Hf4GaSn (space group P4/mcc), 1 + 1 superlattice by MS-B86bl → DOS within ~0.4 eV of EF 0.787 states/eV per atom
SrMgNiPdSi2 (space group P2/c), 2 + 2 superlattice by r²SCAN → volume per atom 18.4 A^3/atom
HfW2N (space group P4/nmm) by MACE-MPA-0 (machine-learned potential) → volume per atom 13.9 A^3/atom
Hg2Mg4S2Te3Se (space group Cm) by HSE → formation energy from the elements -0.90 eV/atom
Ni3GaTe2, two-dimensional (2D) nanosheet, bilayer, 180° twist, Te on top of Ga by HSE06+D3(BJ) → electron work function 4.51 eV
wurtzite InAs (space group P63mc) by GGA-PBEsol → G_VRH 25.57 GPa, Young's modulus (Voigt–Reuss–Hill average) 66.48 GPa, second-order elastic constant C11 92.38 GPa, second-order elastic constant C12 41.70 GPa, second-order elastic constant C13 30.68 GPa, second-order elastic constant C33 108.0 GPa; vs measured: InAs (F-43m): shear modulus 28 GPa, Young's modulus 74 GPa
SnHgSe2, sheet, two layers, parallel, Se over Se by HSE06+D3(BJ) (remark: doubtful) → EA 4.10 eV
delafossite AgScO2 (space group R-3m) by HSE → volume per atom 13.8 A^3/atom
NiAs-type titanium monoselenide (space group P6_3/mmc) by r²SCAN → a-axis length 3.427 angstrom, lattice constant c 6.747 angstrom, theoretical density 6.140 g/cm³, mean nearest-neighbor separation 2.600 angstrom, average bond length from Se to its 6 closest atoms 2.600 angstrom; vs measured: a = 3.566, c = 6.233 Å (hexagonal)
Ca2MgBeSb2H2 (space group P3m1), 3/3 superlattice by GGA-PBEsol → formation energy from the elements -0.54 eV/atom
C15 TiCo2 (space group Fd-3m) by PBEsol+SOC → theoretical energy band gap 0.00 eV
DyH3 (dysprosium trihydride) (space group P6_3/mmc) by WC → net spin moment 1.22 Bohr magnetons per atom